Simulation summary

(100) surface of β-ZrF4, reaction ZrI3* + F* + SiI4(g) → ZrI4* + SiFI3(g) at a top Zr atom (originally bonded to 6 F), surface area of 1.54 nm² per cell by r²SCAN+rVV10 (remark: not checked against measurements) -> ligand-uptake reaction energy 0.53 eV
ZnO(10-10) (wurtzite, P6_3mc, bare surface), reaction ZnCl2* + THF(g) → ZnCl2(THF)* at a top Zn atom (originally bonded to 3 O), surface area of 1.34 nm² per cell by RPBE//r²SCAN+rVV10 (remark: not checked against measurements; a state may be metastable) -> ligand-uptake reaction energy -0.13 eV
AlF3 in amorphous form, reaction Al(C2H5)2* + F* + Zn(C2H5)2(g) → Al(C2H5)3* + ZnF(C2H5)(g) at a top Al atom (originally bonded to 5 F), surface area of 1.39 nm² per cell by rev-vdW-DF2//r²SCAN+rVV10 (remark: not checked against measurements; a state may be metastable; one site of one small amorphous model) -> ligand-uptake reaction energy 1.80 eV
HfF4(100) surface with one added formula unit of HfF4, reaction Hf* + F* + Hacac(g) → Hf(acac)* + HF(g) at the added Hf atom (originally bonded to 6 F), surface area of 1.52 nm² per cell by ωB97M-V//r²SCAN+rVV10 (remark: not checked against measurements) -> ligand-uptake reaction energy -1.12 eV
GaN(0001), with three Cl for every four top Ga atoms, reaction Ga* + Cl* + Hhfac(g) → Ga(hfac)* + HCl(g) at a top Ga atom (originally bonded to 3 N and 2 Cl), surface area of 1.05 nm² per cell by r²SCAN+rVV10 (remark: not checked against measurements; the polar slab has an unscreened field) -> ligand-uptake reaction energy 0.23 eV
bare monoclinic ZrO2(-111), reaction Zr(CH3COO)* + CH3COOH(g) → Zr(CH3COO)2* + H* (on O) at a top Zr atom (originally bonded to 6 O), 1.33 nm² cell by r²SCAN+rVV10 (remark: not checked against measurements; a state may be metastable) -> ligand-uptake reaction energy -2.08 eV
AlOF in amorphous form, reaction AlCl* + F* + SiCl4(g) → AlCl2* + SiFCl3(g) at a top Al atom (originally bonded to 4 F and 2 O), after surface restructuring, in a cell of 1.39 nm² by ωB97M-V//r²SCAN+rVV10 (remark: not checked against measurements; a state may be metastable; one site of one small amorphous model) -> ligand-uptake reaction energy -0.12 eV
sixfold-coordinated site on ScF3(100), reaction Sc* + F* + CH4(g) → Sc(CH3)* + HF(g) at a top Sc atom (originally bonded to 6 F), surface area of 1.62 nm² per cell by r²SCAN+rVV10 (remark: not checked against measurements) -> ligand-uptake reaction energy 2.71 eV
pristine β-Ga2O3(010), reaction Ga(HCOO)* + HCOOH(g) → Ga(HCOO)2* + H* (on O) at a top Ga atom (originally bonded to 3 O), surface area of 1.37 nm² per cell by HSE06-D3(BJ)//r²SCAN+rVV10 (remark: not checked against measurements; a state may be metastable; the surface is metastable, as it has a lower form) -> ligand-uptake reaction energy -2.71 eV
ZnF2 (110), reaction Zn(Me2amd)* + F* + H(Me2amd)(g) → Zn(Me2amd)2* + HF(g) (Me2amd = N,N'-dimethylacetamidinate) at a top Zn atom (originally bonded to 5 F), surface area of 1.65 nm² per cell by RPBE//r²SCAN+rVV10 (remark: not checked against measurements; a state may be metastable) -> ligand-uptake reaction energy 1.41 eV
ZrF4 in amorphous form, reaction ZrCl* + F* + HCl(g) → ZrCl2* + HF(g) at a top Zr atom (originally bonded to 6 F), surface area of 1.39 nm² per cell by ωB97M-V//r²SCAN+rVV10 (remark: not checked against measurements; a state may be metastable; one site of one small amorphous model) -> ligand-uptake reaction energy 0.63 eV
fluorinated α-Al2O3(0001) with 10.2 F/nm², reaction Al* + PMe3(g) → Al(PMe3)* at a top Al atom (originally bonded to 3 F and 3 O), after surface restructuring, in a cell of 1.37 nm² by rev-vdW-DF2//r²SCAN+rVV10 (remark: not checked against measurements; a state may be metastable; the starting site has a lower form; the surface has many rebuilt forms, and lower ones may exist) -> ligand-uptake reaction energy -1.96 eV